DFT results

formula & case & functional & remark & energy relative to the bulk rutile (P42/mnm) phase and free NH3 at 0 K [meV per cation] \\
\hline
substrate-free TiO$_2$ film (tetragonal rutile, P42/mnm) with (101) orientation and 6 layers of cations & (2×1) cell, 1 NH$_3$(ads)/50 Å² on each side & one-shot HSE06 on r2SCAN+rVV10 orbitals and geometries & not checked against measurements; these methods wrongly put other TiO2 phases below rutile & 184.9 \\